DFT results

When Cu$_2$Ge$_2$HfTi (Cmcm) is calculated with revPBE (remark: doubtful: it includes the strain energy of another functional's geometry), the energy relative to the I4mm order is 0.748 meV/atom. We ran MACE-MPA-0 (machine-learned potential) on SrPbTi2O6 (P4mm) (P4mm order with 67% unlike pairs) and found that its energy relative to the I4mm order is 5.404 meV/atom. When YSc2In2N5 (I4/mmm) is calculated with DFT (PBE), the energy relative to the I4mm order is -9.109 meV/atom. We ran PET-OMat-S (machine-learned potential) on CoO$_4$SrY (Cmmm) (Amm2 order with 67% unlike pairs) and found that its energy relative to the I4mm order is 8.944 meV/atom. We ran DFT (PBEsol) on YScInN3 (Cmmm) and found that its energy relative to the I4mm order is 14.86 meV/atom. When Pb2HfSnO6 (P4mm) (P4mm order with 33% unlike pairs) is calculated with revTPSS (remark: doubtful: it includes the strain energy of another functional's geometry), the energy relative to the I4mm order is 8.214 meV/atom.